First-principles data

r2SCAN+rVV10 predicts that a (100)-oriented surface of galenobismutite (Bi2PbS4) has an ionization potential (IP) of 5.34 eV.
r2SCAN predicts that the perovskite GaDyO3(121) surface (remark: 4f levels left out) has an ionization potential (IP) of 6.64 eV.
r2SCAN predicts that the (121) surface of HoAlO3 (space group Pnma) (remark: 4f levels left out) has an ionization potential (IP) of 6.68 eV.
r2SCAN predicts that the (0001) surface of Na4CdP2 (space group R-3m) has an ionization potential (IP) of 3.39 eV.
r2SCAN predicts that the monoclinic ScTaP2O12S(010) surface (space group No. 9) has an ionization potential (IP) of 8.13 eV.
r2SCAN+rVV10 predicts that the triclinic ordered Ga0.5Al1.5O3(001) surface (space group No. 2) has an ionization potential (IP) of 7.21 eV.
r2SCAN+rVV10 gives the orthorhombic TaCu2KSe4(010) surface (space group No. 40) an ionization potential (IP) of 4.56 eV.
r2SCAN predicts that the (100) surface of Ti2SnO6 (space group Pnnm) has an ionization potential (IP) of 7.98 eV.
r2SCAN gives the tetragonal In3CuSb2Te2(001) surface (space group No. 115) an ionization potential (IP) of 5.41 eV.
r2SCAN+rVV10 gives the B1 SrS(100) surface an ionization potential (IP) of 4.77 eV.
r2SCAN gives the monoclinic Zn2HgTe3(010) surface (space group No. 9) an ionization potential (IP) of 5.31 eV.
r2SCAN gives the (001) surface of LiTiO(AsO4) (space group Pnma) an ionization potential (IP) of 7.08 eV.
r2SCAN+rVV10 gives the orthorhombic SnBaSb2(100) surface (space group No. 62) an ionization potential (IP) of 3.85 eV.
r2SCAN predicts that the rhombohedral ZrCaN2(10-14) surface (space group No. 166) has an ionization potential (IP) of 3.44 eV.
r2SCAN gives the tetragonal ordered In0.75Ga0.25Te(110) surface (space group No. 121) an ionization potential (IP) of 4.39 eV.
r2SCAN predicts that the rhombohedral BeK4As2(0001) surface (space group No. 166) has an ionization potential (IP) of 2.47 eV.
r2SCAN gives the monoclinic RuLaCa2O6(010) surface (space group No. 7) an ionization potential (IP) of 5.37 eV.
r2SCAN predicts that the (11-20) surface of In3VO6 (space group R-3) has an ionization potential (IP) of 4.39 eV.
r2SCAN+rVV10 predicts that the orthorhombic CBr3F(210) surface (space group No. 62) has an ionization potential (IP) of 7.15 eV.
r2SCAN predicts that the (11-20) surface of CaZn4Se5 (space group P3m1) has an ionization potential (IP) of 5.57 eV.
r2SCAN predicts that the cubic Ga4GeS4(111) surface (space group No. 205) has an ionization potential (IP) of 6.03 eV.
r2SCAN gives the chalcopyrite GaAgS2(110) surface an ionization potential (IP) of 6.25 eV.
r2SCAN+U+rVV10 gives the rhombohedral CuRa2O2Cl(10-14) surface (space group No. 166) an ionization potential (IP) of 3.63 eV.
r2SCAN gives the monoclinic Na2Cs2B10O17(100) surface (space group No. 15) an ionization potential (IP) of 5.74 eV.
r2SCAN+U predicts that the trigonal V2Ni4O9(10-14) surface (space group No. 165) has an ionization potential (IP) of 6.28 eV.
r2SCAN gives the tetragonal TbSF(001) surface (space group No. 129) (remark: 4f levels left out) an ionization potential (IP) of 6.89 eV.
r2SCAN+rVV10 gives the rhombohedral MoLa6O12(21-31) surface (space group No. 148) an ionization potential (IP) of 5.49 eV.
r2SCAN predicts that the rhombohedral WTl6O12(0001) surface (space group No. 148) has an ionization potential (IP) of 7.04 eV.
r2SCAN+rVV10 gives the double perovskite BiNaCs2Cl6(110) surface an ionization potential (IP) of 6.67 eV.
r2SCAN+U predicts that the rhombohedral MoF3(01-12) surface (space group No. 167) has an ionization potential (IP) of 7.21 eV.
r2SCAN predicts that the orthorhombic AlMg2AsN4(010) surface (space group No. 31) has an ionization potential (IP) of 4.72 eV.
r2SCAN gives the monoclinic LaSr2SbO6(111) surface (space group No. 14) an ionization potential (IP) of 5.52 eV.